formula & symmetry & case & method & remark & substitutional energy [eV] \\
\hline
1T-TiSe2 & P-3m1 & Mn substituting for Ti, 1 in 9 & vdW-DF-C09 & doubtful: it includes the strain energy of another functional's geometry & 2.54 \\
ordered Mg$_{0.25}$Cd$_{0.5}$Zn$_{0.25}$Te & Pmm2 & Na$_\text{Mg}$, 1-in-4 replacement & BEEF-vdW & doubtful: it includes the strain energy of another functional's geometry & 1.15 \\